First-principles data

Formula; Case; Method; Remark; Intensity-weighted centroid of the harmonic frequencies [cm-1]
α-cristobalite SiO2(101) with 4.9 single silanols per nm²; "band of the rock of CH3 bonded to C (mixed with the rock of CH3 bonded to N; the highest in wavenumber of 3 such; 4 modes per cell) at the reacting site after the step O-H* + Hf(NEtMe)4 → O-Hf(NEtMe)3* + HNEtMe, 1.6 nm² cell"; r2SCAN+rVV10; "such values missed their lab check in r2SCAN+rVV10; the product may have lower forms"; 1081